First-principles data

Within PBEsol, randomly distributed Ru vacancies in RuSi (ruthenium monosilicide) in Pm-3m, no. 221 (c = 2.8/100 per lattice site, or 6% relative to Ru sites only) is found to have a typical Ru–Ru nearest-neighbor distance of 2.89 angstrom, a typical separation of Ru from its nearest Si neighbour of 2.50 angstrom and a typical Si–Si nearest-neighbor distance of 2.88 angstrom.

Within PBEsol, amorphous-phase Ru20Al80 (melt-and-quench method) (remark: a learned potential made the glass) is found to have a typical Ru–Ru nearest-neighbor distance of 3.13 angstrom, a typical Ru-to-nearest-Al distance of 2.47 angstrom and a typical Al–Al nearest-neighbor distance of 2.63 angstrom.

Within PBEsol, randomly placed Ru vacancies in RuAl in Pm-3m (11.8 per 100 lattice sites, or 24% of the Ru sites) is found to have a typical Ru–Ru nearest-neighbor distance of 2.93 angstrom, a typical separation of Ru from its nearest Al neighbour of 2.53 angstrom and a typical Al–Al nearest-neighbor distance of 2.90 angstrom.

Ru randomly substituted for Ta in TaC (tantalum(IV) carbide) in Fm-3m, no. 225 (c = 2.9/100 per lattice site, or 6% relative to Ta sites only) was studied in PBEsol, where its typical Ru–Ru nearest-neighbor distance equals 4.80 angstrom, its typical separation of Ru from its nearest Ta neighbour equals 2.97 angstrom, its typical separation of Ru from its nearest C neighbour equals 2.16 angstrom, its typical Ta–Ta nearest-neighbor distance equals 3.10 angstrom, its typical separation of Ta from its nearest C neighbour equals 2.20 angstrom and its typical C–C nearest-neighbor distance equals 3.11 angstrom.

Randomly distributed Al vacancies in Al3Ru2 in I4/mmm, no. 139 (c = 3.0/100 per lattice site, or 5% relative to Al sites only) was studied in PBEsol, where its typical Ru–Ru nearest-neighbor distance equals 3.00 angstrom, its typical separation of Ru from its nearest Al neighbour equals 2.50 angstrom and its typical Al–Al nearest-neighbor distance equals 2.68 angstrom.

Within PBEsol, amorphous-phase Ru20Si80 (melt-and-quench method) (remark: not fully relaxed; a learned potential made the glass) is found to have a typical Ru–Ru nearest-neighbor distance of 2.95 angstrom, a typical Ru-to-nearest-Si distance of 2.37 angstrom and a typical Si–Si nearest-neighbor distance of 2.38 angstrom.

Within PBEsol, randomly placed Ru atoms on Cu sites in Cu in Fm-3m (2.9 per 100 lattice sites) is found to have a typical Ru–Ru nearest-neighbor distance of 3.94 angstrom, a typical separation of Ru from its nearest Cu neighbour of 2.54 angstrom and a typical Cu–Cu nearest-neighbor distance of 2.51 angstrom.